Simulation summary

With MS-B86bl, we obtain for a neutral vacancy on the silicon sublattice (VSi) (site 4 of 5) in ordered RuGe₀.₁₂₅Si₀.₈₇₅ [P4/mmm] (32-site supercell) a density of states N(E) averaged over approximately EF ± 0.4 eV of 0.272 states/eV per atom.

Calculations on a neutral Pd vacancy in Mg3Pd4Al [I4/mmm] (32-atom cell) with r2SCAN+D3(BJ) yield a density of states N(E) averaged over approximately EF ± 0.4 eV of 0.363 states/eV per atom.

With WC, we obtain for Ru₇Co₅ [P3m1] (remark: not the ground state) a density of states N(E) averaged over approximately EF ± 0.4 eV of 1.101 states/eV per atom, a spin polarization near EF of -10.83 % and a largest on-site spin moment of 1.479 μ_B.

With GGA-PBEsol, we obtain for Nb₂C [Pbcn] a density of states N(E) averaged over approximately EF ± 0.4 eV of 0.539 states/eV per atom.

Calculations on SrLa₂Sn₂ [P4/mbm] with vdW-DF-cx yield a density of states N(E) averaged over approximately EF ± 0.4 eV of 0.807 states/eV per atom.

Calculations on a neutral vacancy on the vanadium sublattice (v_V) in ScVF₆ [Fm-3m] (32-site supercell) with GGA-PBEsol yield a density of states N(E) averaged over approximately EF ± 0.4 eV of 0.460 states/eV per atom, a spin polarization near EF of 65.84 %, a net spin magnetisation per cell of 3.009 μ_B and a largest on-site spin moment of 0.826 μ_B.

With GGA-PBEsol, we obtain for vanadium-site niobium (Nb_V) in VCr₃ [P4/mmm] (1 of 8 replaced) a density of states N(E) averaged over approximately EF ± 0.4 eV of 0.626 states/eV per atom.

With r2SCAN+D3(BJ), we obtain for oxygen-site fluorine (FO) (14-fold site) in Ba₃GaO₅ [I4/mcm] (1 of 20 replaced) a density of states N(E) averaged over approximately EF ± 0.4 eV of 0.947 states/eV per atom.